Crystal	System	Method	Remark	Result
unsupported (110) nanosheet comprising 8 cationic layers of m-HfO2 (P21/c)	before adsorption	r2SCAN on r2SCAN+rVV10 geometries	not checked against measurements	surface energy (mean of both faces) 1.66 J m-2; total energy relative to the bulk m-phase (P21/c) 491.3 meV per cation; absolute electrostatic potential energy difference between the vacuum regions on either side of the slab 0.00 eV
vacuum-separated Hf0.5Zr0.5O2 (011) slab containing 4 cation planes and constructed from the non-centrosymmetric orthorhombic structure (space group Pca2_1)	spontaneous polarization along c, Hf/Zr/Hf/Zr plane sequence, 3 H2O/37 Å² adsorbed on each face, 1 H⁺/37 Å² shifted from the + face to the − face	HSE06 on r2SCAN+rVV10 geometries	not checked against measurements	surface energy (mean of both faces, relative to the crystal and free H2O at 0 K) -0.05 J m-2; total energy referenced to the bulk monoclinic (P21/c) crystal and isolated H2O molecules at T = 0 K 38.9 meV per cation; ΔE_bulk of the parent phase relative to the m-phase (P21/c) 66.5 meV per cation; energy change per cell on H2O uptake, relative to the bare film (negative if favourable) -7.908 eV
unsupported (001) nanosheet comprising 6 cationic layers of m-ZrO2 (P21/c)	pristine surface, (1×2) cell	one-shot HSE06 on r2SCAN+rVV10 orbitals and geometries	not checked against measurements	surface energy (mean of both faces) 1.36 J m-2; total energy relative to the bulk m-phase (P21/c) 380.7 meV per cation